Simulation summary

ordered Sn0.5Ge0.5O2 (100) surface [Pmn2_1, no. 31], 4.6 Å thin film / rigid-ion Morse (force field) / surface energy: 2.56 J/m2
Hf2PtCu (110) surface [P4/mmm, no. 123], 9.4 Å thin film / RPBE (remark: doubtful: it includes the strain energy of another functional's geometry) / surface energy: 1.45 J/m2
NbSiC2 (11-20) surface [P6_3mc, no. 186], 8.0 Å thin film / PET-MAD-S 1.6 (machine-learned potential) / surface energy: 2.01 J/m2
Be3HgS2Se2 (11-20) surface [R3m, no. 160], 5.5 Å thin film / PBEsol / surface energy: 0.30 J/m2
Be2YNbSi2 (11-20) surface [P-3m1, no. 164], 5.6 Å thin film / r2SCAN / surface energy: 1.81 J/m2
W (110) surface, 17.9 Å thin film / MACE-MPA-0 (machine-learned potential) / surface energy: 3.26 J/m2; vs experimental value: W (Im-3m): mean surface energy 2.9 J/m²
ordered Cd0.4Zn0.6S0.6Te0.4 (11-20) surface [R3m, no. 160], 4.1 Å thin film / PBE+D3 (remark: doubtful: it includes the strain energy of another functional's geometry) / surface energy: 0.32 J/m2
MgSnN2 (11-20) surface [P3m1, no. 156], 3.4 Å thin film / LAK (remark: doubtful: it includes the strain energy of another functional's geometry) / surface energy: 1.30 J/m2